At the r²SCAN-D4//ωB97X-D3(BJ) level, the gas-phase dissociative ionization e⁻ + SiMe3(O2CH) → SiMe3⁺ + O2CH + 2 e⁻ (remark: not checked against measurements) shows a thermochemical threshold energy at 0 K of 11.24 eV.
At the ωB97M-V//ωB97X-D3(BJ) level, the gas-phase dissociative ionization e⁻ + ZnMe(nPr) → ZnMe + nPr⁺ (rearranged) + 2 e⁻ (remark: not checked against measurements) shows a thermochemical threshold energy at 0 K of 10.01 eV.
At the r²SCAN-D4//ωB97X-D3(BJ) level, the gas-phase dissociative electron attachment e⁻ + SiH3(dmae) → SiH3 + dmae⁻ (dmae: 2-dimethylaminoethoxo) (remark: not checked against measurements) shows a thermochemical threshold energy at 0 K of 2.68 eV.
According to CCSD(T)//ωB97X-D3(BJ), the gas-phase ion-pair formation e⁻ + GaH2(NH3) → GaH2⁻ + NH3⁺ + e⁻ (remark: not checked against measurements) has a thermochemical threshold energy at 0 K of 9.65 eV.
At the B2GP-PLYP-D3(BJ)//ωB97X-D3(BJ) level, the gas-phase dissociative ionization e⁻ + Nb(NtBu)(NEt2) → Nb(NEt2) + NtBu⁺ (rearranged) + 2 e⁻ (remark: not checked against measurements; a ground state's spin is unsure) shows a thermochemical threshold energy at 0 K of 11.50 eV.
According to PBE0-D3(BJ)//ωB97X-D3(BJ), the gas-phase EI fragmentation HfF₂Cl + e⁻ → [HfF₂]⁺ + Cl + 2e⁻ (remark: not checked against measurements) has a thermochemical threshold energy at 0 K of 12.76 eV.
At the B2GP-PLYP-D3(BJ)//ωB97X-D3(BJ) level, the TaO₂ + F⁻ channel of DEA to gaseous TaO₂F (remark: not checked against measurements) shows a thermochemical threshold energy at 0 K of 2.56 eV.
At the r²SCAN-D4//ωB97X-D3(BJ) level, the gas-phase ion-pair formation e⁻ + Al(vinyl) → Al⁺ + C2H3⁻ + e⁻ (remark: not checked against measurements) shows a thermochemical threshold energy at 0 K of 8.86 eV.
At the r²SCAN-D4//ωB97X-D3(BJ) level, the gas-phase dissociative electron attachment e⁻ + Al(SiMe3)Cl → Al(SiMe3)⁻ + Cl (remark: not checked against measurements) shows a thermochemical threshold energy at 0 K of 3.56 eV.
At the PBE0-D3(BJ)//ωB97X-D3(BJ) level, the gas-phase dissociative ionization e⁻ + LaH(vinyl)2 → LaH(vinyl)⁺ + C2H3 + 2 e⁻ (remark: not checked against measurements) shows a thermochemical threshold energy at 0 K of 8.46 eV.
At the ωB97M-V//ωB97X-D3(BJ) level, the gas-phase dissociative ionization e⁻ + MePO3H2 → CH2P(O)(OH)2 + H⁺ + 2 e⁻ (parent molecule: methylphosphonic acid) (remark: not checked against measurements) shows a thermochemical threshold energy at 0 K of 17.87 eV.
According to CCSD(T)//ωB97X-D3(BJ), the gas-phase EI fragmentation CHF₂I + e⁻ → [CHFI]⁺ + F + 2e⁻ has a thermochemical threshold energy at 0 K of 13.00 eV.